DFT results

compound; case; functional; remark; reverse H/D kinetic isotope effect at 125 °C; reverse H/D kinetic isotope effect at 400 °C
three-Ga-backed N dangling-bond trap near the Al2SiO5-on-GaN(0001) interface; 1.1 Å into the GaN from interface 2, the N face, (000-1), of GaN against Al2SiO5, total charge +1, reaction: among the atoms of N-H + H on an anion, a step that breaks N-H, Al-O, O-H, O-Al, Al-O and Al-O and forms N-H, Al-O, O-Al, Al-O, O-Al and O-H; r2SCAN + harmonic transition-state theory; "one path at one site in one model; a more direct path may be much lower; an end point may not be fully relaxed; more than one step, with one saddle converged; only H's modes are counted; no tunnelling; not checked against measurements"; 4.3; 2.6
O vacancy near the amorphous Al2O3/amorphous SiO2 interface; 0.5 Å into the amorphous SiO2 from interface 1, total charge +1, reaction: H in the O vacancy → the vacancy + H on a nearby anion; r2SCAN + harmonic transition-state theory; "one path at one site in one model; more than one step, with one saddle converged; the products have a lower arrangement; only H's modes are counted; no tunnelling; not checked against measurements"; 3.7; 2.3
As dangling bond with one As, one Ga and one In back-bond near the Al2O3/As-terminated In0.5Ga0.5As(001) interface; 1.3 Å into the In0.5Ga0.5As from interface 1, the upper As-terminated (001) face of In0.5Ga0.5As against Al2O3, total charge 0, reaction: As• + H2O → As-OH + H; r2SCAN + harmonic transition-state theory; "one path at one site in one model; the released atom ends up bonded, not free; an end point may not be fully relaxed; more than one step, with one saddle converged; only H's modes are counted; no tunnelling; not checked against measurements"; 1.9; 1.6
threefold-coordinated Si atom bonded to two Ge and one Si close to the interface between a HfO2/SiO2 bilayer and Si0.75Ge0.25(001) epitaxially strained to Si; 0.6 Å into the Si0.75Ge0.25 from interface 4, the lower (001) face of Si0.75Ge0.25 against SiO2, total charge +1, reaction: Si-H → bare Si + H in a nearby bond; r2SCAN + harmonic transition-state theory; "one path at one site in one model; only H's modes are counted; no tunnelling; the same calculation in HSE06 missed its lab check"; 2.0; 1.6
a C dangling bond (backed by three Si) near the interface of SiO2 on the polar faces of 4H-SiC; 0.8 Å into the 4H-SiC from interface 2, the C face, (000-1), of 4H-SiC against SiO2, total charge 0, reaction: C-F + H2O → C-OH + HF; r2SCAN + harmonic transition-state theory; "one path at one site in one model; an end point may not be fully relaxed; only H's modes are counted, with one too many at the saddle; no tunnelling; not checked against measurements"; 0.9; 1.0
O vacancy near the amorphous Al2O3/amorphous InGa3Zn2O8 interface; 0.4 Å into the amorphous Al2O3 from interface 2, total charge +1, reaction: H in the O vacancy → the vacancy + H on a nearby anion; r2SCAN + harmonic transition-state theory; "one path at one site in one model; the products have a lower arrangement; only H's modes are counted; no tunnelling; not checked against measurements"; 3.9; 2.3
near-interface V_N, Si3N4 on the polar faces of Al0.25Ga0.75N; 1.4 Å into the Al0.25Ga0.75N from interface 1, the metal face, (0001), of Al0.25Ga0.75N against Si3N4, total charge +1, reaction: the N vacancy + H2 → 2 H on its cations; r2SCAN + harmonic transition-state theory; "one path at one site in one model; a doubtful saddle; no saddle lies above both ends; only H's modes are counted; no tunnelling; not checked against measurements"; 0.5; 0.7
Si(001)/SiO2 system; Si dangling bond (backed by three Si, a centre of the Pb family) near the interface, 0.9 Å into the Si from interface 1, total charge +1, reaction: Si-H + H on an anion → bare Si + H2; r2SCAN + harmonic transition-state theory; "one path at one site in one model; the H2 is bound to the site; may include a change elsewhere in the stack; only H's modes are counted; no tunnelling; the same calculation in HSE06 missed its lab check"; 2.1; 1.9
regular network O atom close to the interface of amorphous HfO2 on amorphous In2O3; 1.6 Å into the amorphous In2O3 from interface 2, total charge +1, reaction: O-H → H on another O, sought towards the channel's middle; r2SCAN + harmonic transition-state theory; "one path at one site in one model; only H's modes are counted; no tunnelling; not checked against measurements"; 3.4; 2.3
O vacancy near the amorphous HfO2/amorphous InGaZnO4 interface; 0.0 Å into the amorphous HfO2 from interface 1, total charge +2, reaction: H in the O vacancy + H on a nearby anion → the vacancy + H2; r2SCAN + harmonic transition-state theory; "one path at one site in one model; may include a change elsewhere in the stack; the products have a lower arrangement; only H's modes are counted; no tunnelling; not checked against measurements"; 2.1; 2.0
an O vacancy near the interface of amorphous Al2O3 on amorphous InGaZnO4; 2.0 Å into the amorphous Al2O3 from interface 1, total charge +1, reaction: H in the O vacancy → the vacancy + H on a nearby anion; r2SCAN + harmonic transition-state theory; "one path at one site in one model; the products have a lower arrangement; only H's modes are counted; no tunnelling; not checked against measurements"; 4.5; 2.4
an O vacancy near the interface of amorphous HfO2 on amorphous InGa3Zn2O8; 0.1 Å into the amorphous HfO2 from interface 2, total charge +2, reaction: H in the O vacancy + H on a nearby anion → the vacancy + H2; r2SCAN + harmonic transition-state theory; "one path at one site in one model; only H's modes are counted; no tunnelling; not checked against measurements"; 2.4; 2.1
an N dangling bond (backed by two Si) near the interface of Si3N4 on the polar faces of GaN; 5.5 Å into the amorphous Si3N4 from interface 1, the Ga face, (0001), of GaN against Si3N4, total charge 0, reaction: N• + H2 → N-H + H; r2SCAN + harmonic transition-state theory; "one path at one site in one model; the released atom ends up bonded, not free; only H's modes are counted; no tunnelling; not checked against measurements"; 1.8; 1.5
Si dangling bond with two Si and one O back bonds near the interface of Si(001) with a HfO2/SiO2 stack; 0.6 Å into the Si from interface 1, the upper (001) face of Si against SiO2, total charge 0, reaction: Si• + NH3 → Si-NH2 + H; r2SCAN + harmonic transition-state theory; "one path at one site in one model; the bonds that change differ from those named; the released atom ends up bonded, not free; may include a change elsewhere in the stack; the products have a lower arrangement; only H's modes are counted; no tunnelling; not checked against measurements"; 2.6; 1.9
germanium dangling bond with two Ge neighbors and one O neighbor, near the interface between Ge(001) and GeO2; 0.9 Å into the Ge from interface 1, total charge 0, reaction: Ge-H + H2O → Ge-OH + H2; r2SCAN + harmonic transition-state theory; "one path at one site in one model; an end point may not be fully relaxed; more than one step, with one saddle converged; the products have a lower arrangement; only H's modes are counted; no tunnelling; not checked against measurements"; 2.6; 2.2
a Si dangling bond (backed by three Si) near the interface of HfO2 on Si(001); 0.6 Å into the Si from interface 1, the upper (001) face of Si against HfO2, total charge +1, reaction: among the atoms of Si-H + H on an anion, a step that breaks Si-H and O-H and forms Si-H and O-H; r2SCAN + harmonic transition-state theory; "one path at one site in one model; a more direct path may be much lower; the end is hardly a minimum; the end differs between HSE06 and r2SCAN; only H's modes are counted; no tunnelling; the same calculation in HSE06 missed its lab check"; 1.5; 1.4